{"compound": "Ar (argon)", "space_group": "Pm-3n, cubic", "system": "under 1.5 GPa", "method": "LDA", "volume [Å³ per atom]": 26.7}
{"compound": "In5Sb3S3", "space_group": "Pmm2, orthorhombic", "method": "PET-OMat-S (machine-learned potential)", "volume [Å³ per atom]": 34.6}